| Compound | Space group | System | Method | Remark | Result | lab value |
|---|---|---|---|---|---|---|
| ScZnVO4 | Imma | N_O center (next to 2 Sc, 1 V and 1 Zn), 1 in 16 | r²SCAN+D3(BJ)-ATM | doubtful: the cells may differ in a second way, such as a distortion that only some of them made, so their differences needn't come from the stated change | density of states within about 0.4 eV of the Fermi level 0.083 states/eV per atom | - |
| ZrAg2In | P4mm | - | r²SCAN | - | density of states within about 0.2 eV of the Fermi level 0.552 states/eV per atom; mean Fermi velocity 5.171 10⁵ m/s | - |
| CaMgIn | Pnma | (001) surface, 8.7 Å film | HSE06 | - | density of states within about 0.2 eV of the Fermi level 0.741 states/eV per atom | - |
| Zr2Mo3Ge4 | P21/c | (100) surface, 12.8 Å film | vdW-DF2 | - | theoretical band gap 0.00 eV | - |
| Ni3Fe | R-3m | (11-20) surface, 7.4 Å film | HSE06 | doubtful: the run may have ended in a false, metastable or unconverged electronic or spin state | magnetic moment 1.39 μB per atom | - |
| thallium nickelate (TlNiO3) | Pnma | (100) surface, 5.3 Å film | PBEsol | - | surface energy 0.92 J/m² | - |
| Y2ZrZn3 | P-3m1 | neutral Vac_Y center, 36-atom cell, from the pure elements | r²SCAN | - | formation energy 2.16 eV | - |
| wurtzite magnesium selenide | - | Sn_Se center, 1 in 24 | HSE06 | - | theoretical widest gap near the Fermi level 1.052 eV; theoretical gap between filled and empty levels 0.821 eV; net spin moment of the cell 2 μB; largest spin moment on one atom 0.611 μB | undoped MgSe (zinc blende, F-43m): band gap = 4.05 eV (300 K) |
| HfNb2VC4(100) surface | I4/mmm | 4.4 Å film | PBEsol | - | work function 3.38 eV | - |
| TiMoAl4 | - | (001) slab, about 12 Å thick ({001} on the underlying tetragonal axes), with Ni for the outermost Ti | HSE06 | - | density of states within about 0.2 eV of the Fermi level 0.400 states/eV per atom | - |
| WSTe | R3m | 2D sheet, 2 layers | rVV10 | doubtful | electron affinity 3.26 eV | - |
| CsKZnSn | Ama2 | - | PBEsol | - | transverse speed of sound in a polycrystal 1.195 km/s; elastic Debye temperature 118.1 K | - |
| Sr2Pd4Zn5 | Fmmm | Mg_Zn center (site 3 of 3), 1 in 15 | r²SCAN | - | lattice constant a 5.535 Å; lattice constant b 9.813 Å; lattice constant c 15.94 Å; mean distance from the doped site to its 6 nearest neighbours 2.675 Å; change in volume per atom 0.911 % | - |
| PdAl2 | Fm-3m | Li_Pd center, 1 in 8 | WC | - | density of states within about 0.4 eV of the Fermi level 0.393 states/eV per atom | - |
| Hf4IrAs | P4/mcc | - | MS-PBEl | - | theoretical band gap 0.00 eV | - |
| La2PbSnO6 | R3 | P_O center (3-fold site), 1 in 24 | SevenNet-l3i5+D3(BJ) (machine-learned potential) | - | substitution energy 3.94 eV | - |